PBEsol run on Rh2CdPb3 (space group Fmmm) finished: Debye temperature ΘD from the average sound velocity = 148.8 K
PET-MAD-S 1.6 (machine-learned potential) run on monoclinic ZnNa2GeSe4 (space group No. 7) finished: Debye temperature ΘD from the average sound velocity = 166.8 K
PBEsol run on tetragonal AlRhRuTa (space group No. 119) finished: Debye temperature ΘD from the average sound velocity = 401.6 K
HSE12s run on monoclinic HgCd2ZnS3Se (space group No. 6) finished: Debye temperature ΘD from the average sound velocity = 221.6 K
PBEsol run on monoclinic TaZnLaCaO6 (space group No. 8) finished: Debye temperature ΘD from the average sound velocity = 405.1 K
PBEsol run on monoclinic Ga3InSb4 (space group No. 8) finished: Debye temperature ΘD from the average sound velocity = 235.6 K
PBEsol run on hexagonal TiZrN2 (space group No. 187) finished: Debye temperature ΘD from the average sound velocity = 721.1 K
MACE-MPA-0 (machine-learned potential) run on rhombohedral CdMg3Ge8 (space group No. 166) finished: Debye temperature ΘD from the average sound velocity = 219.7 K
PBEsol run on tetragonal SnPt2Rh (space group No. 123) finished: Debye temperature ΘD from the average sound velocity = 323.1 K
PET-OMAD-S (machine-learned potential) run on triclinic SnIn2Te4S (space group No. 1) finished: Debye temperature ΘD from the average sound velocity = 128.4 K
r2SCAN run on tetragonal B2PSb (space group No. 122) finished: Debye temperature ΘD from the average sound velocity = 674.9 K
GFN1-xTB (tight binding) run on orthorhombic In3P2As (space group No. 31) finished: Debye temperature ΘD from the average sound velocity = 230.2 K